Computed values

pentafluorophenylsilver (Cmcm, no. 63), +3.38% shear deformation between [001] and [100]
functional: rev-vdW-DF2
electron effective mass m*: 1.45 mₑ

HfGa2F8 (C2/m, no. 12)
functional: PBEsol
calculated band gap: 3.93 eV

CoCuSn3 (P63mc)
functional: PBEsol
near-Fermi-level density of states (DOS, window half-width ≈ 0.2 eV): 0.403 states/eV per atom

TiGeO4 (I-4, no. 82), -0.75% (001) biaxial strain
functional: DD-RSH-CAM
calculated band gap: 9.37 eV

Ba2Cu4Sn3Bi (P-4m2), on the lattice of Ba2Pd4Sn3Bi
functional: r2SCAN
calculated band gap: 0.00 eV

CrIBr2 (C2, no. 5), ferromagnetic configuration
functional: HSE06
largest on-site spin moment: 3.094 μB

Hf3PtSe8 (P1, no. 1)
functional: HSE06+D3
calculated smallest valence-to-conduction band gap at the same k-point: 1.154 eV

HfSn2PtS8 (P3m1, no. 156), +3.6% (0001) biaxial strain, out-of-plane dimension fixed
functional: evGW0@PBEsol
calculated smallest valence-to-conduction band gap at the same k-point: 2.170 eV
median ħω of optical transitions: 5.354 eV